Simulation summary

Task: estimate the r²SCAN molecular dynamics result for the recoil ejection of F from the surface of GaN(10-10), with one F on each top Ga and one H on each top N (kick along the outward normal to the F atom, which has 1 F-Ga bond to the surface and is outermost, 0.99 nm² cell at 0 K) (remark: not checked against measurements; from the kinematics of one elastic head-on hit from behind, so not a sputtering threshold).
Answer: minimum He ion energy needed to transfer the threshold recoil energy 10.3 eV, minimum Ne ion energy needed to transfer the threshold recoil energy 5.93 eV, minimum Ar ion energy needed to transfer the threshold recoil energy 6.78 eV, minimum Kr ion energy needed to transfer the threshold recoil energy 9.84 eV, minimum Xe ion energy needed to transfer the threshold recoil energy 13.4 eV and lowest primary electron energy able to impart the threshold recoil 49.0 keV

Q: What does r²SCAN molecular dynamics give for the recoil ejection of In from the surface of a-InGaZnO4 with each replaced O exchanged for 2 F, 7.7 per nm², starting from the bare surface (kick along the outward normal to the In atom, which has 2 In-O and 4 In-F bonds to the surface and lies 1.78 Å below the highest atom, 1.16 nm² cell at 0 K) (remark: not checked against measurements; may be off, as the trajectory didn't conserve energy well; it passes close to another atom; a learned potential made the glass; from the kinematics of one elastic head-on hit from behind, so not a sputtering threshold)?
A: The minimum He ion energy needed to transfer the threshold recoil energy is 65.2 eV, the minimum Ne ion energy needed to transfer the threshold recoil energy is 16.7 eV, the minimum Ar ion energy needed to transfer the threshold recoil energy is 11.1 eV, the minimum Kr ion energy needed to transfer the threshold recoil energy is 8.71 eV, the minimum Xe ion energy needed to transfer the threshold recoil energy is 8.53 eV and the lowest primary electron energy able to impart the threshold recoil is 335 keV.

Task: estimate the r²SCAN molecular dynamics result for the recoil ejection of Hf from the surface of aminated m-HfO2(001) surface, with 3.8 nm⁻² bridging NH2 and 3.8 nm⁻² bridging OH (kick along the outward normal to the Hf atom, which has 5 Hf-O and 1 Hf-N bonds to the surface and lies 2.15 Å below the highest atom, 1.06 nm² cell at 0 K) (remark: not checked against measurements; may be off, as the trajectory didn't conserve energy well; it passes close to another atom; from the kinematics of one elastic head-on hit from behind, so not a sputtering threshold).
Answer: minimum He ion energy needed to transfer the threshold recoil energy 139 eV, minimum Ne ion energy needed to transfer the threshold recoil energy 32.8 eV, minimum Ar ion energy needed to transfer the threshold recoil energy 20.0 eV, minimum Kr ion energy needed to transfer the threshold recoil energy 13.8 eV, minimum Xe ion energy needed to transfer the threshold recoil energy 12.3 eV and lowest primary electron energy able to impart the threshold recoil 610 keV

Q: What does r²SCAN molecular dynamics give for the recoil ejection of O from the surface of (110)-oriented aluminum with 13.3 × 10¹⁴ oxygen atoms/cm² added to its bare surface (kick along the outward normal to the O atom, which has 2 O-Al bonds to the surface and is outermost, 0.90 nm² cell at 0 K) (remark: this method missed its lab check on differences between elements' cohesive energies; from the kinematics of one elastic head-on hit from behind, so not a sputtering threshold)?
A: The minimum He ion energy needed to transfer the threshold recoil energy is 16.3 eV, the minimum Ne ion energy needed to transfer the threshold recoil energy is 10.6 eV, the minimum Ar ion energy needed to transfer the threshold recoil energy is 12.8 eV, the minimum Kr ion energy needed to transfer the threshold recoil energy is 19.4 eV, the minimum Xe ion energy needed to transfer the threshold recoil energy is 27.0 eV and the lowest primary electron energy able to impart the threshold recoil is 71.2 keV.

Task: estimate the r²SCAN molecular dynamics result for the recoil ejection of Si from the surface of hydrogen-terminated silicon (111) surface (one H per topmost atom) after uptake of 2.6 HCl per square nanometer (kick along the outward normal to the Si atom and not to its ligands, which has 1 Si-Si and 3 Si-Cl bonds to the surface or its ligands and lies 0.82 Å below the highest atom, 1.15 nm² cell at 0 K) (remark: this method missed its lab check on differences between elements' cohesive energies; may be off, as the trajectory didn't conserve energy well; from the kinematics of one elastic head-on hit from behind, so not a sputtering threshold).
Answer: minimum He ion energy needed to transfer the threshold recoil energy 10.6 eV, minimum Ne ion energy needed to transfer the threshold recoil energy 4.74 eV, minimum Ar ion energy needed to transfer the threshold recoil energy 4.76 eV, minimum Kr ion energy needed to transfer the threshold recoil energy 6.14 eV, minimum Xe ion energy needed to transfer the threshold recoil energy 7.95 eV and lowest primary electron energy able to impart the threshold recoil 56.0 keV